DFT results

Crystal & Space group & Case & Method & Remark & Result & measured \\
\hline
Ca5Fe6O14 & R-3 & - & hybrid DFT (HSE06) & - & calculated minimum direct energy gap 3.44 eV & - \\
GaIr$_5$Sc$_2$B$_2$ & P4/mbm & - & DFT (r2SCAN) & - & crystal density 14.24 g/cm³; energy relative to competing phases -88 meV per atom; cohesive energy (E$_{coh}$) 6.80 eV/atom; N(E$_F$) 0.11 per eV per atom & - \\
SnZnV$_6$ & P4/mmm & - & DFT (r2SCAN) & - & heat of formation -0.09 eV/atom & - \\
SrCuN & P42/mmc & (112) surface & DFT (r2SCAN) & - & vacuum work function 3.13 eV & - \\
AuGeNbO5 & P21/c & - & DFT (r2SCAN) & - & cell volume per atom 13.4 Å3/atom & - \\
ZrCa$_3$O$_5$ & C2/m & - & DFT (r2SCAN) & - & heat of formation -3.38 eV/atom & - \\
CaFeNiP2 & I-4m2 & - & DFT (r2SCAN) & - & compression modulus 69 GPa & - \\
SrC$_2$ & P2 & - & DFT-PBEsol & - & heat of formation 0.04 eV/atom & SrC2 (tetragonal, I4/mmm): formation enthalpy -84 kJ/mol, or -0.29 eV/atom \\
Cu$_3$Co$_2$Y & Cmmm & - & DFT-PBEsol & the magnetic order is undecided & total magnetic moment per atom 0.00 μB/atom & - \\
Al$_2$MgSe$_4$ & R$\bar{3}$m & - & r2SCAN+rVV10 & - & heat of formation -1.13 eV/atom & - \\
Ag5TiS4 & P-1 & - & r2SCAN+rVV10 & - & cell volume per atom 18.8 Å3/atom & - \\
Li$_7$O$_2$ & P2$_1$/m & - & DFT (r2SCAN) & - & heat of formation -1.30 eV/atom & - \\
Pd$_2$CoCa$_2$Si & C2/m & (100) facet, spin-unpolarized & DFT-PBEsol & - & vacuum work function 3.45 eV & - \\
TcBaO$_3$ & P6$_3$/mmc & (10$\bar{1}$0) facet & DFT (r2SCAN) & - & ionization potential 3.07 eV & - \\
Fe2GaVO6 & P1 & - & r2SCAN+U & - & cell volume per atom 11.0 Å3/atom & - \\
Sn$_2$PbHg$_3$Na$_2$K$_4$ & Cmcm & - & r2SCAN+rVV10 & - & cell volume per atom 32.8 Å3/atom & - \\
Ga$_4$O$_5$ & Pc & - & DFT (r2SCAN) & - & crystal density 5.64 g/cm³; energy relative to competing phases 39 meV per atom; cohesive energy (E$_{coh}$) 4.75 eV/atom & - \\
Co2Al2S5 & P2/c & - & r2SCAN+rVV10 & - & cell volume per atom 18.4 Å3/atom & - \\
NiGeWO6 & P3c1 & - & r2SCAN+U & the magnetic order is undecided & total magnetic moment per atom 0.00 μB/atom & - \\
Ru$_3$Ta$_2$ & Pnma & - & DFT (r2SCAN) & - & total magnetic moment per atom 0.00 μB/atom & - \\
Be$_4$FeTi & F$\bar{4}$3m & - & DFT (r2SCAN) & - & heat of formation -0.30 eV/atom & - \\
WPbBa$_2$O$_6$ & Fm$\bar{3}$m & - & DFT (r2SCAN) & - & shear modulus G 26 GPa; Young's modulus (Y) 73 GPa & - \\
Mo$_3$VLi$_2$N$_6$ & P6$_3$/mcm & double counting: following, bands: pbesol, kelvin: 600 & PBEsol+DMFT at 600 K, paramagnetic & - & charge gap of the paramagnetic DMFT solution 0.0 eV; ratio of the DMFT effective mass to the band mass 2.10; DMFT electronic specific heat coefficient per formula unit 42.9 mJ/(mol K²); maximum persistent local moment μ$_{loc}$ (one Cartesian component, paramagnetic DMFT) 0.90 μ_B; largest instantaneous local magnetic moment along one axis from DMFT 1.75 μ_B & - \\
Nb$_4$Si & P4/nbm & - & DFT-PBEsol & - & calculated VBM–CBM gap 0.00 eV & - \\